DFT results

Task: estimate the EAM (force field) result for Pd5Pt (#189).
Answer: lowest optical phonon at the zone centre (negative if imaginary) 80.30 cm⁻¹

Q: What does SevenNet-l3i5 (machine-learned potential) give for Fe4Ni (I4/m)?
A: The lowest optical phonon at the zone centre (negative if imaginary) is 119.8 cm⁻¹.

Q: What does PET-MAD-S 1.6 (machine-learned potential) give for Hf2RhAu3 (#99)?
A: The lowest optical phonon at the zone centre (negative if imaginary) is 66.09 cm⁻¹.

Task: estimate the PET-OMat-S (machine-learned potential) result for MnPt2Sn (Fm-3m).
Answer: lowest optical phonon at the zone centre (negative if imaginary) 47.55 cm⁻¹

Task: estimate the PET-OMat-S (machine-learned potential) result for Zr3Pt2NiSi3 (#156).
Answer: lowest optical phonon at the zone centre (negative if imaginary) 74.36 cm⁻¹

Task: estimate the MACE-MPA-0 (machine-learned potential) result for Ir2Si3 (#116).
Answer: lowest optical phonon at the zone centre (negative if imaginary) -55.17 cm⁻¹

Q: What does MACE-MPA-0 (machine-learned potential) give for Cd2As2O7 (#2)?
A: The lowest optical phonon at the zone centre (negative if imaginary) is 21.57 cm⁻¹.

Task: estimate the r²SCAN+D3(BJ) result for C8H8Fe2N8O4S2 (#2) (at a pressure of 0.5 GPa) (remark: doubtful: a label or description may not fit the structure that was computed).
Answer: lowest optical phonon at the zone centre (negative if imaginary) 31.12 cm⁻¹

Task: estimate the GGA-PBEsol result for BaMg2Au3 (P4/mmm).
Answer: lowest optical phonon at the zone centre (negative if imaginary) 49.01 cm⁻¹

Task: estimate the PET-MAD-S 1.6 (machine-learned potential) result for Ca2MgAg4In3 (#115).
Answer: lowest optical phonon at the zone centre (negative if imaginary) 43.61 cm⁻¹

Q: What does GGA-PBEsol give for TiCo5 (#216) (remark: doubtful)?
A: The lowest optical phonon at the zone centre (negative if imaginary) is 81.97 cm⁻¹.

Task: estimate the PET-OMAD-S (machine-learned potential) result for Pd4CuIn (#12).
Answer: lowest optical phonon at the zone centre (negative if imaginary) 100.5 cm⁻¹

Q: What does SG4 give for BaSrIn4O8 (P-31m)?
A: The lowest optical phonon at the zone centre (negative if imaginary) is -154.1 cm⁻¹.

Q: What does GGA-PBEsol give for Cd2Hg4Se3Te3 (#156)?
A: The lowest optical phonon at the zone centre (negative if imaginary) is 15.67 cm⁻¹.

Q: What does GGA-PBEsol give for Nb2TiTaC4 (#156)?
A: The lowest optical phonon at the zone centre (negative if imaginary) is 89.97 cm⁻¹.

Task: estimate the PET-MAD-S 1.6 (machine-learned potential) result for RbMgInTe2 (#67).
Answer: lowest optical phonon at the zone centre (negative if imaginary) -31.78 cm⁻¹

Q: What does AM05 give for PbCaSn2O6 (#123)?
A: The lowest optical phonon at the zone centre (negative if imaginary) is -213.4 cm⁻¹.

Task: estimate the SevenNet-0 (machine-learned potential) result for Pb2CdS3 (#38).
Answer: lowest optical phonon at the zone centre (negative if imaginary) -32.70 cm⁻¹

Q: What does PBEsol+D3(BJ) give for CClN (#59) (at a pressure of 4.5 GPa)?
A: The lowest optical phonon at the zone centre (negative if imaginary) is 106.7 cm⁻¹.

Q: What does GGA-PBEsol give for Ba4PbO5 (#87)?
A: The lowest optical phonon at the zone centre (negative if imaginary) is -218.5 cm⁻¹, the mean electronic relative permittivity is 5.289, the long-wavelength refractive index (mean over directions) is 2.300 and the birefringence (extraordinary less ordinary index) is 0.148.

Task: estimate the GGA-PBEsol result for MgCuSe2 (#187).
Answer: lowest optical phonon at the zone centre (negative if imaginary) 51.58 cm⁻¹

Q: What does rVV10 give for C4F4S3 (#2)?
A: The lowest optical phonon at the zone centre (negative if imaginary) is 36.27 cm⁻¹.

Task: estimate the GGA-PBEsol result for Ti3ZrO8 (#111).
Answer: lowest optical phonon at the zone centre (negative if imaginary) -147.1 cm⁻¹, mean electronic relative permittivity 7.290, long-wavelength refractive index (mean over directions) 2.700 and birefringence (extraordinary less ordinary index) -0.327

Task: estimate the GGA-PBEsol result for Sr2LiAuP2 (#25).
Answer: lowest optical phonon at the zone centre (negative if imaginary) 46.03 cm⁻¹

Q: What does PET-OMat-S (machine-learned potential) give for Ba4Zn6TlInSn8 (#121)?
A: The lowest optical phonon at the zone centre (negative if imaginary) is 38.18 cm⁻¹.

Q: What does r²SCAN give for HfSiSe (P4/nmm) (+2% biaxial strain in the (100) plane)?
A: The lowest optical phonon at the zone centre (negative if imaginary) is 87.48 cm⁻¹.

Q: What does PET-OMAD-S (machine-learned potential) give for AgLiZnGeTe4 (#82)?
A: The lowest optical phonon at the zone centre (negative if imaginary) is 47.62 cm⁻¹.

Task: estimate the GGA-PBEsol result for Fe5Ni6Sn (#12).
Answer: lowest optical phonon at the zone centre (negative if imaginary) 105.4 cm⁻¹

Q: What does GGA-PBEsol give for Mn4Co5 (#139)?
A: The lowest optical phonon at the zone centre (negative if imaginary) is 114.3 cm⁻¹.

Task: estimate the MACE-MPA-0 (machine-learned potential) result for CuNbSe3 (R-3).
Answer: lowest optical phonon at the zone centre (negative if imaginary) 18.13 cm⁻¹

Q: What does PET-OMAD-S (machine-learned potential) give for Sb2PBi (#122)?
A: The lowest optical phonon at the zone centre (negative if imaginary) is -31.34 cm⁻¹.

Q: What does bond-order (force field) give for CdZnTe2 (R3m) (-2% biaxial strain in the (0001) plane)?
A: The lowest optical phonon at the zone centre (negative if imaginary) is 61.21 cm⁻¹.